Computed values

rhombohedral yttrium silver fluoride YAgF4 (No. 166), (11-20) face, 6.0 Å film / PBE / mean nearest-neighbor separation: 2.199 Å / geometric slab thickness excluding atomic radii: 5.625 Å / minimum nearest-neighbour distance: 2.118 Å
YAl2Si2 (P-3m1), (11-20) surface, 6.3 Å film / PBEsol / mean nearest-neighbor separation: 2.565 Å / geometric slab thickness excluding atomic radii: 4.492 Å / minimum nearest-neighbour distance: 2.479 Å
rhombohedral scandium oxide Sc2O3 (No. 160), (11-20) face, 5.1 Å film / PBEsol / mean nearest-neighbor separation: 1.969 Å / geometric slab thickness excluding atomic radii: 4.242 Å / minimum nearest-neighbour distance: 1.924 Å
orthorhombic zinc tin oxide ZnSn2O5 (No. 63), (001) face, 5.1 Å film / PBEsol / mean nearest-neighbor separation: 1.967 Å / geometric slab thickness excluding atomic radii: 3.756 Å / minimum nearest-neighbour distance: 1.902 Å
Cr3Te2Se (P-6m2), (11-20) surface, 5.7 Å film / PBEsol / mean nearest-neighbor separation: 2.621 Å / geometric slab thickness excluding atomic radii: 3.797 Å / minimum nearest-neighbour distance: 2.515 Å
trigonal ordered Cd0.5Mg0.5S0.5Te0.5 (No. 156), (11-20) face, 8.6 Å film / PBEsol / mean nearest-neighbor separation: 2.509 Å / geometric slab thickness excluding atomic radii: 7.426 Å / minimum nearest-neighbour distance: 2.368 Å
orthorhombic Ir-Rh compound IrRh (No. 47), (110) face, 6.7 Å film / PBE / mean nearest-neighbor separation: 2.666 Å / geometric slab thickness excluding atomic radii: 4.357 Å / minimum nearest-neighbour distance: 2.659 Å
rock-salt ZrC, (001) face, 11.8 Å film / PBE / mean nearest-neighbor separation: 2.307 Å / geometric slab thickness excluding atomic radii: 9.409 Å / minimum nearest-neighbour distance: 2.249 Å
rhombohedral Be3CdS2Te2 (No. 160), (11-20) face, 9.8 Å film / PBE / mean nearest-neighbor separation: 2.249 Å / geometric slab thickness excluding atomic radii: 8.616 Å / minimum nearest-neighbour distance: 2.020 Å
monoclinic TiGe2O6 (No. 5), (001) face, 5.8 Å film / PBEsol / mean nearest-neighbor separation: 1.721 Å / geometric slab thickness excluding atomic radii: 2.881 Å / minimum nearest-neighbour distance: 1.690 Å
orthorhombic Ta-W compound TaW (No. 65), (010) face, 9.3 Å film / PBE / mean nearest-neighbor separation: 2.747 Å / geometric slab thickness excluding atomic radii: 6.972 Å / minimum nearest-neighbour distance: 2.701 Å
InSb3Se3Te3 (Pm), sheet, 1 layer / PBE+D3(BJ) / mean nearest-neighbor separation: 2.840 Å / height difference Δz between the highest and lowest atoms: 7.149 Å / unit cell dimension a: 4.121 Å / unit cell dimension b: 7.092 Å